Compound & Case & Theory & Spin multiplicity of the ground state \\
\hline
gaseous IrOCl2⁺ & cation of: dichlorooxoiridium & ωB97M-V//ωB97X-D3(BJ) & 1 \\